Simulation summary

O*-assisted conversion of Rh(hfac)* to Rh(CF3C(O)CC(CF3)O)* + OH* on rhodium(100), hfac: hexafluoroacetylacetonate by r²SCAN+rVV10//rev-vdW-DF2 (remark: the same calculation in rev-vdW-DF2 missed its lab check; a bond is so stretched that an adsorbate may be little more than its pieces; the barrier may be too low, as DFT didn't follow the whole path) => activation energy relative to the separately adsorbed reactants 1.26 eV
bimolecular surface step between Ir(acac)* and H* on Ir(100) that yields Ir* + Hacac*, Hacac: acetylacetone (enol), acac: acetylacetonate by RPBE//rev-vdW-DF2 (remark: the saddle is only one stage's, and another may be higher; DFT didn't follow the whole path) => activation energy relative to the separately adsorbed reactants 1.10 eV
reaction Ru(C6H6)(chd)* + O* → Ru(cyclo[CCHCHCHCHCH])(chd)* + OH* on Ru(10-15) precovered with 5.9 O per nm², 1.69 nm² cell, chd: 1,3-cyclohexadiene by r²SCAN+rVV10//rev-vdW-DF2 (remark: the same calculation in rev-vdW-DF2 missed its lab check on clean surfaces' barriers; the layer rearranges into a higher form than its reference, and a lower one may exist; an adsorbate's ring lies on the surface, and has nearly left its metal; the search may have missed a lower arrangement of the layer) => activation energy relative to the separately adsorbed reactants 1.28 eV
reaction ZrHCp2Cl* + H* → ZrCp2Cl* + H2* on Al-terminated D023-ZrAl3(110) by RPBE//rev-vdW-DF2 => activation energy relative to the separately adsorbed reactants 1.19 eV
reaction Mo((CH3)3CN)2Cl2* + Al* → Mo((CH3)3CN)2Cl* + AlCl* on Mo(110) precovered with 14.3 Al per nm², 1.75 nm² of surface per periodic cell by rev-vdW-DF2 (remark: this method missed its lab check on clean surfaces' barriers; an adsorbed state may be short-lived; it may split as it lands) => activation energy relative to the separately adsorbed reactants 0.41 eV